DFT results

According to PET-MAD-S 1.6 (machine-learned potential), CuAu-type BiLi has an atomic volume of 23.8 Å³ per atom. According to HSEsol, In₆AuPd₅ in P2/m has a calculated E_gap of 0.00 eV. According to PET-MAD-S 1.6 (machine-learned potential), Pd₄PtRh in C2/m has a bulk modulus of 195 GPa. According to DFT-PBEsol, GaNi₁₄Mo in P4/mmm has an electronic DOS in a window of about ±0.4 eV centered on the Fermi energy of 1.385 states/eV per atom, a spin polarization P close to the Fermi level of -33.19 % and a maximum atom-resolved spin moment of 0.682 Bohr magnetons. According to DFT-HSE06, ZrSrBaS₂Te₂ in Cmcm (remark: doubtful: the cell and its end members may not have kept one structure) has an energy relative to the composition-weighted average of Ba₂ZrS₂Te₂ and Sr₂ZrS₂Te₂ in their I4/mmm forms of 3.571 meV per atom. According to DFT-PBEsol, the Ir_Fe defect in AlFe₂Mn in I4/mmm (1 of 16 replaced) (remark: doubtful) has a total magnetic moment per cell of 0.001 Bohr magnetons and a maximum atom-resolved spin moment of 2.229 Bohr magnetons. At the DFT-r2SCAN level, the Sn_Co defect in α-Co in P6₃/mmc (1 of 36 replaced) shows a substitution energy E_sub of 1.06 eV. At the DFT-HSE06 level, Pb substituting for In in Ni2AuIn2 in P4/mbm (1 in 12) shows an electronic DOS in a window of about ±0.4 eV centered on the Fermi energy of 0.325 states/eV per atom.